Calculated properties

gas-phase ligand-exchange reaction GaH(CH3)2 + BH3 → GaH2(CH3) + BH2CH3 by ωB97X-D3(BJ) -> new Ga–H bond length in the first product 1.57 angstrom, MBO(Ga–H) for the new bond in the first product 0.95, Hirshfeld atomic charge of gallium in product 1 0.43 e, new B–C bond length in the second product 1.56 angstrom, Mayer bond order of the second product's new boron–carbon bond 1.16, Hirshfeld charge of the boron atom in the second product 0.18 e
gaseous GaH2(hmds)⁺, doublet, cation of: (bis(trimethylsilyl)amido)dihydridogallium by ωB97X-D3(BJ) -> r(Ga-H) (center to ligand) 1.545 angstrom, Ga–N distance 1.934 angstrom, bond angle ∠(H–Ga–H) 136 deg, angle H-Ga-N 112 deg